Q: What does r²SCAN give for tetragonal BaLa$_2$PtO$_5$ in P4/mbm?
A: The calculated density is 8.08 g/cm³, the E$_{hull}$ (compound itself excluded from the hull) is -42 meV per atom and the cohesive energy is 6.21 eV atom⁻¹.

Q: What does HSE give for orthorhombic Rb$_2$PbO$_3$ in Cmc2$_1$?
A: The enthalpy of formation is -1.15 eV atom⁻¹.

Task: estimate the r2SCAN+U result for trigonal NaSrVO$_4$ in P3.
Answer: calculated minimum direct band gap 4.24 eV

Task: estimate the r2SCAN+rVV10 result for tetragonal Mn$_2$CuGe in P4/nmm.
Answer: enthalpy of formation -0.10 eV atom⁻¹

Q: What does r²SCAN give for trigonal Ta$_2$H (tantalum hemihydride) in P$\bar{3}$m1?
A: The magnetic moment is 0.00 Bohr magnetons per atom.

Q: What does r²SCAN give for orthorhombic W$_2$CoB$_2$ in Immm?
A: The shear modulus μ is 228 GPa and the Young's modulus (Y) is 564 GPa.

Task: estimate the r²SCAN result for orthorhombic Li$_4$MgP$_2$ in Pmm2.
Answer: calculated minimum direct band gap 1.90 eV

As measured, Na2BaSnS4 (tetragonal, I-42d) has a density of 3.498 g/cm³ (single crystal, calculated from X-ray cell).
Q: What does r2SCAN+rVV10 give for tetragonal Na$_2$BaSnS$_4$ in I$\bar{4}$2m?
A: The calculated density is 3.42 g/cm³ and the cohesive energy is 3.94 eV atom⁻¹.